Calculated properties

When the barium strontium chloride BaSrCl₄ (No. 123) is calculated with PET-MAD-S 1.6 (machine-learned potential), the mean lattice thermal conductivity at 300 K is 1.884 W/(m K), the lattice thermal conductivity across the c axis at 300 K is 1.974 W/(m K), the lattice thermal conductivity along the c axis at 300 K is 1.704 W/(m K) and the mean lattice thermal conductivity at 300 K with a single isotope of each element is 1.895 W/(m K). When the Ba-Ca-Pd-Cd compound BaCaPdCd (No. 160) is calculated with MACE-MPA-0 (machine-learned potential), the elastic constant C44 is 14.33 GPa, the Poisson's ratio (Hill average) is 0.364, the longitudinal speed of sound in a polycrystal is 2.486 km/s, the transverse speed of sound in a polycrystal is 1.148 km/s and the elastic Debye temperature is 120.5 K. We ran r2SCAN+rVV10 on the Ti-Nb-Co-Al compound TiNbCoAl₅ (No. 123) and found that its volume is 14.9 Å³/atom. When MgAs2O6 (P-31m) is calculated with HSE06, the formation energy is -1.67 eV/atom. We ran MS-B86bl on the Hf-Fe-Ga compound HfFeGa₅ (No. 123) (-1.2% uniaxial strain along [100]) and found that its calculated band gap is 0.00 eV. When the yttrium gold boride YAu₃B₂ (No. 191) is calculated with r²SCAN, the density is 12.53 g/cm³, the mean distance to the nearest neighbour is 2.483 Å, the lattice constant a is 5.731 Å, the lattice constant c is 3.269 Å and the mean distance from the Au site to its 4 nearest neighbours is 2.325 Å. When Al₄NAs₂P (No. 82) is calculated with PBEsol, the elastic constant C33 is 134.7 GPa, the elastic constant C44 is 67.75 GPa, the Poisson's ratio (Hill average) is 0.280, the Vickers hardness (empirical estimate) is 7.592 GPa, the longitudinal speed of sound in a polycrystal is 6.914 km/s and the transverse speed of sound in a polycrystal is 3.825 km/s. We ran r²SCAN on Al₅C₃N (No. 186) and found that its calculated smallest direct gap is 1.933 eV. When SrPb5Te6 (C2/m) is calculated with rev-vdW-DF2 (remark: doubtful: it includes the strain energy of another functional's geometry), the formation energy is -0.62 eV/atom. We ran optB88-vdW on HfCl3Br (Pmn21) and found that its volume is 30.5 Å³/atom. When the titanium niobium ruthenium nitride TiNb₂RuN₂ (No. 44) is calculated with SevenNet-0 (machine-learned potential), the lowest optical phonon at the zone centre (negative if imaginary) is 108.5 cm⁻¹. We ran rVV10 on FeGe₂ (iron digermanide) (No. 136) (remark: doubtful: it includes the strain energy of another functional's geometry) and found that its formation energy is 0.02 eV/atom.